Calculated properties

1. abstraction CoCl<sub>2</sub>(g) + SiH<sub>3</sub>(g) → CoCl(g) + SiH<sub>3</sub>Cl(g): transition-state theory with Eckart tunneling on PBE0-D3(BJ)//ωB97X-D3(BJ) (remark: not checked against measurements; in ωB97M-V at 300 °C it's limited by collisions, so only an upper bound; part of the path wasn't followed, so the barrier may be higher; overstated, as the saddle lies below the reactants) log10 rate constant (cm3 molecule-1 s-1, 100 °C, high-P limit) -9.4, log10 rate constant (cm3 molecule-1 s-1, 200 °C, high-P limit) -9.3, log10 rate constant (cm3 molecule-1 s-1, 300 °C, high-P limit) -9.3, log10 rate constant (cm3 molecule-1 s-1, 400 °C, high-P limit) -9.2
2. gas-phase reaction Hf(CH3CH(CH3)O)4 + SiH3OH → Hf(CH3CH(CH3)O)3(OSiH3) + CH3CH(CH3)OH, second reactant: a molecular model of a lone silanol, in its smallest model; surface modeled: silica: transition-state theory with Eckart tunneling on PW6B95-D3(BJ)//ωB97X-D3(BJ) (remark: not checked against measurements; overstated, as the saddle lies below the reactants) log10 rate constant (cm3 molecule-1 s-1, 100 °C, high-P limit) -12.2, log10 rate constant (cm3 molecule-1 s-1, 200 °C, high-P limit) -13.2, log10 rate constant (cm3 molecule-1 s-1, 300 °C, high-P limit) -13.9, log10 rate constant (cm3 molecule-1 s-1, 400 °C, high-P limit) -14.3
3. the gas-phase addition MoO2Cl2 + SiH2Cl2 → MoO(SiH2ClO)Cl3: transition-state theory with Eckart tunneling on r2SCAN-D4//ωB97X-D3(BJ) (remark: not checked against measurements; may be far slower at low pressure) log10 rate constant (cm3 molecule-1 s-1, 100 °C, high-P limit) -24.8, log10 rate constant (cm3 molecule-1 s-1, 200 °C, high-P limit) -22.8, log10 rate constant (cm3 molecule-1 s-1, 300 °C, high-P limit) -21.4, log10 rate constant (cm3 molecule-1 s-1, 400 °C, high-P limit) -20.5
4. gas-phase reaction MoOF4 + Si(OOH)(OSiH3)3 → Mo(OOSi(OSiH3)3)(OH)F4, second reactant: a molecular model of a hydroperoxide; surface modeled: silica: transition-state theory with Eckart tunneling on PBE0-D3(BJ)//ωB97X-D3(BJ) (remark: not checked against measurements; another of the model's groups binds in the highest saddle, which may lie too low) log10 rate constant (cm3 molecule-1 s-1, 100 °C, high-P limit) -27.7, log10 rate constant (cm3 molecule-1 s-1, 200 °C, high-P limit) -25.5, log10 rate constant (cm3 molecule-1 s-1, 300 °C, high-P limit) -24.0, log10 rate constant (cm3 molecule-1 s-1, 400 °C, high-P limit) -22.9
5. the gas-phase ligand exchange RuCl4 + SiH3N(CH3)2 → Ru(N(CH3)2)Cl3 + SiH3Cl: transition-state theory with Eckart tunneling on CCSD(T)//ωB97X-D3(BJ) (ωB97X-V for some structures) (remark: not checked against measurements; a ground state's spin is unsure; overstated, as the saddle lies below the reactants; its basis overbinds saddles with such heavy atoms, so the barrier is probably too low) log10 rate constant (cm3 molecule-1 s-1, 100 °C, high-P limit) -10.4, log10 rate constant (cm3 molecule-1 s-1, 200 °C, high-P limit) -11.5, log10 rate constant (cm3 molecule-1 s-1, 300 °C, high-P limit) -12.2, log10 rate constant (cm3 molecule-1 s-1, 400 °C, high-P limit) -12.6
6. the gas-phase addition MoO2I2 + H2O → MoO(OH)2I2: transition-state theory with Eckart tunneling on ωB97M-V//ωB97X-D3(BJ) (remark: not checked against measurements; may be far slower at low pressure) log10 rate constant (cm3 molecule-1 s-1, 100 °C, high-P limit) -24.4, log10 rate constant (cm3 molecule-1 s-1, 200 °C, high-P limit) -22.2, log10 rate constant (cm3 molecule-1 s-1, 300 °C, high-P limit) -20.8, log10 rate constant (cm3 molecule-1 s-1, 400 °C, high-P limit) -19.7
7. gas-phase reaction Ru(cyclo[CHCHCHCHN])(EtCp) + C6H5OH → Ru(OC6H5)(EtCp) + cyclo[CHCHCHCHNH], second reactant: a molecular model of a phenolic hydroxyl; surface modeled: an oxidised carbon mask, or a resist: transition-state theory with Eckart tunneling on PBE0-D3(BJ)//ωB97X-D3(BJ) (remark: not checked against measurements) log10 rate constant (cm3 molecule-1 s-1, 100 °C, high-P limit) -27.9, log10 rate constant (cm3 molecule-1 s-1, 200 °C, high-P limit) -25.3, log10 rate constant (cm3 molecule-1 s-1, 300 °C, high-P limit) -23.7, log10 rate constant (cm3 molecule-1 s-1, 400 °C, high-P limit) -22.5
8. the gas-phase protolysis SiH2I2 + N2H4 → SiH2INHNH2 + HI: transition-state theory with Eckart tunneling on CCSD(T)//ωB97X-D3(BJ) (remark: the same calculation in ωB97M-V missed its lab check on rates; its basis overbinds saddles with such heavy atoms, so the barrier is probably too low) log10 rate constant (cm3 molecule-1 s-1, 100 °C, high-P limit) -15.9, log10 rate constant (cm3 molecule-1 s-1, 200 °C, high-P limit) -15.6, log10 rate constant (cm3 molecule-1 s-1, 300 °C, high-P limit) -15.4, log10 rate constant (cm3 molecule-1 s-1, 400 °C, high-P limit) -15.2
9. the gas-phase abstraction Ni(tmeda)Cl2 + H → Ni(CH3N(CH2)CH2CH2N(CH3)CH3)Cl2 + H2, tmeda: tetramethylethylenediamine: transition-state theory with Eckart tunneling on r2SCAN-D4//ωB97X-D3(BJ) (remark: not checked against measurements; spin-contaminated) log10 rate constant (cm3 molecule-1 s-1, 100 °C, high-P limit) -10.3, log10 rate constant (cm3 molecule-1 s-1, 200 °C, high-P limit) -10.5, log10 rate constant (cm3 molecule-1 s-1, 300 °C, high-P limit) -10.7, log10 rate constant (cm3 molecule-1 s-1, 400 °C, high-P limit) -10.8
10. gas-phase reaction Mo(cyclo[CH2CHCHCHCHCHCH])(CO)2 + B(OH)(OSiH3)2 → MoH(cyclo[CH2CHCHCHCHCHCH])(OB(OSiH3)2)(CO)2, second reactant: a molecular model of boron's hydroxyl; surface modeled: silica: transition-state theory with Eckart tunneling on PW6B95-D3(BJ)//ωB97X-D3(BJ) (remark: not checked against measurements) log10 rate constant (cm3 molecule-1 s-1, 100 °C, high-P limit) -17.5, log10 rate constant (cm3 molecule-1 s-1, 200 °C, high-P limit) -17.3, log10 rate constant (cm3 molecule-1 s-1, 300 °C, high-P limit) -17.1, log10 rate constant (cm3 molecule-1 s-1, 400 °C, high-P limit) -16.9
11. gas-phase silylation reaction Hf(CH<sub>3</sub>O)<sub>4</sub> + SiH<sub>4</sub> → Hf(CH<sub>3</sub>O)<sub>3</sub>(SiH<sub>3</sub>) + CH<sub>3</sub>OH: transition-state theory with Eckart tunneling on PW6B95-D3(BJ)//ωB97X-D3(BJ) (remark: not checked against measurements) log10 rate constant (cm3 molecule-1 s-1, 100 °C, high-P limit) -33.4, log10 rate constant (cm3 molecule-1 s-1, 200 °C, high-P limit) -28.8, log10 rate constant (cm3 molecule-1 s-1, 300 °C, high-P limit) -25.8, log10 rate constant (cm3 molecule-1 s-1, 400 °C, high-P limit) -23.6
12. oxidative addition Rh(CH<sub>2</sub>CHCH<sub>2</sub>)(CO)<sub>2</sub>(g) + CH<sub>3</sub>CH<sub>2</sub>I(g) → Rh(CH<sub>2</sub>CHCH<sub>2</sub>)(C<sub>2</sub>H<sub>5</sub>)I(CO)<sub>2</sub>(g): transition-state theory with Eckart tunneling on PBE0-D3(BJ)//ωB97X-D3(BJ) (remark: the same calculation in ωB97M-V missed its lab check on rates; may be far slower at low pressure; backside and radical paths weren't searched) log10 rate constant (cm3 molecule-1 s-1, 100 °C, high-P limit) -34.6, log10 rate constant (cm3 molecule-1 s-1, 200 °C, high-P limit) -30.5, log10 rate constant (cm3 molecule-1 s-1, 300 °C, high-P limit) -27.8, log10 rate constant (cm3 molecule-1 s-1, 400 °C, high-P limit) -25.9
13. gas-phase reaction MoO2Br2 + SiH3NHSiH3 → MoO(N(SiH3)2)(OH)Br2, second reactant: a molecular model of an imide bridge; surface modeled: silicon nitride: transition-state theory with Eckart tunneling on PBE0-D3(BJ)//ωB97X-D3(BJ) (remark: not checked against measurements) log10 rate constant (cm3 molecule-1 s-1, 100 °C, high-P limit) -27.9, log10 rate constant (cm3 molecule-1 s-1, 200 °C, high-P limit) -25.4, log10 rate constant (cm3 molecule-1 s-1, 300 °C, high-P limit) -23.8, log10 rate constant (cm3 molecule-1 s-1, 400 °C, high-P limit) -22.5
14. gas-phase silylation Rh(EtCp)(CO)2 + SiH4 → Rh(SiH3)(CO)2 + EtCpH, EtCpH: 1-ethylcyclopentadiene: transition-state theory with Eckart tunneling on r2SCAN-D4//ωB97X-D3(BJ) (remark: not checked against measurements; part of the path wasn't followed, so the barrier may be higher) log10 rate constant (cm3 molecule-1 s-1, 100 °C, high-P limit) -30.2, log10 rate constant (cm3 molecule-1 s-1, 200 °C, high-P limit) -26.6, log10 rate constant (cm3 molecule-1 s-1, 300 °C, high-P limit) -24.2, log10 rate constant (cm3 molecule-1 s-1, 400 °C, high-P limit) -22.4
15. gas-phase silylation Ru(C2H5)Cp(CO)2 + SiHCl3 → Ru(SiCl3)Cp(CO)2 + C2H6: transition-state theory with Eckart tunneling on r2SCAN-D4//ωB97X-D3(BJ) (remark: not checked against measurements; part of the path wasn't followed, so the barrier may be higher) log10 rate constant (cm3 molecule-1 s-1, 100 °C, high-P limit) -35.8, log10 rate constant (cm3 molecule-1 s-1, 200 °C, high-P limit) -31.5, log10 rate constant (cm3 molecule-1 s-1, 300 °C, high-P limit) -28.6, log10 rate constant (cm3 molecule-1 s-1, 400 °C, high-P limit) -26.6
16. the gas-phase addition MoO2Cl2 + H2O → MoO(OH)2Cl2: transition-state theory with Eckart tunneling on PW6B95-D3(BJ)//ωB97X-D3(BJ) (remark: not checked against measurements; may be far slower at low pressure) log10 rate constant (cm3 molecule-1 s-1, 100 °C, high-P limit) -24.0, log10 rate constant (cm3 molecule-1 s-1, 200 °C, high-P limit) -22.0, log10 rate constant (cm3 molecule-1 s-1, 300 °C, high-P limit) -20.5, log10 rate constant (cm3 molecule-1 s-1, 400 °C, high-P limit) -19.5
17. gas-phase abstraction Ir(acac)(CO)2 + Cl → Ir(CH3C(O)CHC(CH2)O)(CO)2 + HCl, acac: acetylacetonate: transition-state theory with Eckart tunneling on r2SCAN-D4//ωB97X-D3(BJ) (remark: not checked against measurements; the pair may be trapped as a complex) log10 rate constant (cm3 molecule-1 s-1, 100 °C, high-P limit) -9.4, log10 rate constant (cm3 molecule-1 s-1, 200 °C, high-P limit) -9.4, log10 rate constant (cm3 molecule-1 s-1, 300 °C, high-P limit) -9.3, log10 rate constant (cm3 molecule-1 s-1, 400 °C, high-P limit) -9.3
18. the gas-phase reaction CH3CH2SH + SiH(NH2)3 → H2 + Si(NH2)3(SCH2CH3), second reactant: a molecular model of a hydride on nitride; surface modeled: silicon nitride: transition-state theory with Eckart tunneling on PW6B95-D3(BJ)//ωB97X-D3(BJ) (remark: not checked against measurements) log10 rate constant (cm3 molecule-1 s-1, 100 °C, high-P limit) -36.0, log10 rate constant (cm3 molecule-1 s-1, 200 °C, high-P limit) -31.8, log10 rate constant (cm3 molecule-1 s-1, 300 °C, high-P limit) -29.0, log10 rate constant (cm3 molecule-1 s-1, 400 °C, high-P limit) -27.0
19. the gas-phase ligand exchange NbF5 + Si2H6 → NbHF4 + SiH3SiH2F: transition-state theory with Eckart tunneling on ωB97M-V//ωB97X-D3(BJ) (remark: not checked against measurements) log10 rate constant (cm3 molecule-1 s-1, 100 °C, high-P limit) -24.4, log10 rate constant (cm3 molecule-1 s-1, 200 °C, high-P limit) -22.2, log10 rate constant (cm3 molecule-1 s-1, 300 °C, high-P limit) -20.7, log10 rate constant (cm3 molecule-1 s-1, 400 °C, high-P limit) -19.7
20. gas-phase silylation reaction SiCl<sub>4</sub> + SiH<sub>4</sub> → SiH<sub>3</sub>SiCl<sub>3</sub> + HCl: transition-state theory with Eckart tunneling on r2SCAN-D4//ωB97X-D3(BJ) (remark: not checked against measurements) log10 rate constant (cm3 molecule-1 s-1, 100 °C, high-P limit) -46.9, log10 rate constant (cm3 molecule-1 s-1, 200 °C, high-P limit) -39.6, log10 rate constant (cm3 molecule-1 s-1, 300 °C, high-P limit) -34.8, log10 rate constant (cm3 molecule-1 s-1, 400 °C, high-P limit) -31.4
21. gas-phase silylation Ir(CH2CHCHCH2)Cp + SiH4 → Ir(CH2CHCHCH2)(SiH3) + CpH: transition-state theory with Eckart tunneling on r2SCAN-D4//ωB97X-D3(BJ) (remark: not checked against measurements; in ωB97M-V at 300 °C it's limited by the products' separation, so only an upper bound) log10 rate constant (cm3 molecule-1 s-1, 100 °C, high-P limit) -32.9, log10 rate constant (cm3 molecule-1 s-1, 200 °C, high-P limit) -27.2, log10 rate constant (cm3 molecule-1 s-1, 300 °C, high-P limit) -23.6, log10 rate constant (cm3 molecule-1 s-1, 400 °C, high-P limit) -21.2
22. the gas-phase reaction H2O + Si(CH3)(OSiH3)3 → CH4 + Si(OH)(OSiH3)3, second reactant: a molecular model of a methyl; surface modeled: a low-k organosilicate: transition-state theory with Eckart tunneling on r2SCAN-D4//ωB97X-D3(BJ) (remark: not checked against measurements) log10 rate constant (cm3 molecule-1 s-1, 100 °C, high-P limit) -36.3, log10 rate constant (cm3 molecule-1 s-1, 200 °C, high-P limit) -31.7, log10 rate constant (cm3 molecule-1 s-1, 300 °C, high-P limit) -28.6, log10 rate constant (cm3 molecule-1 s-1, 400 °C, high-P limit) -26.4
23. gas-phase reaction HF + cyclo[NHSiH2NHSiH2] → NH2SiH2NHSiH2F, second reactant: a molecular model of a silazane ring of two Si; surface modeled: silicon nitride: transition-state theory with Eckart tunneling on CCSD(T)//ωB97X-D3(BJ) (remark: not checked against measurements; a structure keeps a stray imaginary mode) log10 rate constant (cm3 molecule-1 s-1, 100 °C, high-P limit) -19.3, log10 rate constant (cm3 molecule-1 s-1, 200 °C, high-P limit) -18.0, log10 rate constant (cm3 molecule-1 s-1, 300 °C, high-P limit) -17.1, log10 rate constant (cm3 molecule-1 s-1, 400 °C, high-P limit) -16.5
24. gas-phase abstraction Cu(acac)2 + OH → Cu(CH3C(O)CHC(CH2)O)(acac) + H2O, acac: acetylacetonate: transition-state theory with Eckart tunneling on r2SCAN-D4//ωB97X-D3(BJ) (remark: not checked against measurements) log10 rate constant (cm3 molecule-1 s-1, 100 °C, high-P limit) -9.3, log10 rate constant (cm3 molecule-1 s-1, 200 °C, high-P limit) -9.6, log10 rate constant (cm3 molecule-1 s-1, 300 °C, high-P limit) -10.0, log10 rate constant (cm3 molecule-1 s-1, 400 °C, high-P limit) -10.3